Q: What does spin-polarised G₀W₀@HSE06 give for SnV3O8 (P1)?
A: The energy of the lowest unoccupied d state relative to the CBM (G0W0 on HSE06) is 0.00 eV.

Task: estimate the spin-polarised G₀W₀@HSE06 result for monoclinic Ti3FeKO8 (Cm).
Answer: energy of the lowest unoccupied d state relative to the CBM (G0W0 on HSE06) 0.00 eV